Computed values

formula & symmetry & case & theory & remark & result \\
\hline
CF3 adsorbed on α-quartz SiO2(0001) with 9.7 geminal silanols per nm² & - & coverage 0.70 per nm², intact & r2SCAN+rVV10 & - & Bader charge on the adsorbate (net, positive for electron loss) -0.01 e; adsorption-induced vacuum level shift -0.09 eV; absolute Hirshfeld spin moment of the adsorbate 0.99 μ_B \\
aqueous-phase complexation reaction TaO(OH)$_{3}$(H$_{2}$O)$_{2}$ + C$_{4}$H$_{7}$NO$_{4}$ ⇌ Ta(C$_{4}$H$_{5}$NO$_{4}$)(OH)$_{3}$ + 3 H$_{2}$O & - & ligand, in any protonation state: L-aspartate & PBE0-D3(BJ)/SMD//B3LYP-D4 with no outer waters & not checked against measurements, and ωB97M-V/SMD's mean absolute error on binding constants is 8.1 log units & log_10 K (25 °C) 9.5 \\
Si & Fd-3m & ordered alloy with O on 1 of 16 Si sites, neutral Si15O cell of symmetry Imm2, in tension along [111], other stresses relaxed & r²SCAN & the cell distorts with no load, and only one orientation of that was followed & volume change at 1% tensile strain 0.7 %; volume change at 2.5% tensile strain 1.7 %; volume change at 5% tensile strain 3.4 %; volume change at 7.5% tensile strain 5.2 %; volume change at 10% tensile strain 7.1 %; volume change at 12.5% tensile strain 9.1 % \\
Ta$_{4}$N$_{5}$ & I4/m, #87 & Si on the N site, energetically preferred inequivalent site, rich-limit μ set by the bulk elements or by vacancies forming spontaneously, secondary compounds excluded & optB86b-vdW on r2SCAN geometries & not checked against measurements & dissolution energy of Si from bulk Si (Ta-rich) 2.67 eV; dissolution energy of Si from bulk Si (N-rich) 4.71 eV \\
a-InGaZnO (In:Ga:Zn = 2:3:1) & - & Ga atom (neighbours O at 1.80, 1.85 and 1.86 Å; H at 1.63 Å; nearest metal Ga at 3.07 Å; 1.63 Å from the defect) at an O vacancy holding one H (charge 0; as H on metal; the missing O was bonded to 1 In and 2 Ga; nearest metals Ga at 1.9 Å, In at 1.9 Å, Ga at 2.1 Å, Ga at 3.1 Å and Ga at 3.6 Å) & r²SCAN & not checked against measurements; a learned potential made the glass; this method's Ga and In couplings were 30 to 70% too small in two measured radicals; the isotropic part lacks core polarization; this form is never the stable one in HSE06 & ⁶⁹Ga isotropic hyperfine coupling constant 682 MHz; ⁶⁹Ga hyperfine tensor principal component with the smallest absolute value 649 MHz; gallium-69 principal hyperfine parameter A of intermediate magnitude 650 MHz; largest-magnitude principal component of the gallium-69 hyperfine interaction 746 MHz \\
low-density amorphous InGaZnO$_{4}$ (mass density 4.75 g/cm³) containing an F_i defect & - & fluoride when the charge is -1, with F bonds of 2.19 Å to Zn, 2.22 Å to In and 2.37 Å to a second Zn, Fermi level at the CB minimum, μ_F taken from ½F$_{2}$ & HISS & a learned potential made the glass; not checked against measurements; one site in one model & formation energy of the defect in the -1 charge state -3.88 eV \\
amorphous Al$_{2}$O$_{3}$ surface with an OH density of 7.2 nm⁻² & - & thiophene adsorbed, supercell area of 1.11 nm² & transition-state theory on optB88-vdW//r2SCAN+rVV10 & not checked against measurements; includes a surface proton's move; one patch of a glass that a learned potential made; the slab has a lower form & Arrhenius activation energy of molecular desorption at 250 °C 0.68 eV; log10(k$_{des}$/s⁻¹) for molecular desorption at 150 °C 7.8; log10(k$_{des}$/s⁻¹) for molecular desorption at 250 °C 9.4; log10(k$_{des}$/s⁻¹) for molecular desorption at 350 °C 10.4; log10(k$_{des}$/s⁻¹) for molecular desorption at 450 °C 11.2 \\
amorphous Ta$_{2}$O$_{5}$ surface with an OH density of 4.7 nm⁻² & - & reaction Hf(OtBu)4 → Hf(OtBu)3* + OtBu* (Hf(OtBu)4 = tetrakis(tert-butoxo)hafnium), A = 1.27 nm², P = 10 Pa & transition-state theory on HSE06-D3(BJ)//r2SCAN+rVV10 & r2SCAN+rVV10 missed its lab check on sticking probabilities; crowded by its periodic images; one patch of a glass that a learned potential made; the slab has a lower form; with estimated vibrations & log10 of the rate constant from the adsorbed state in s⁻¹ at 250 °C 3.5 \\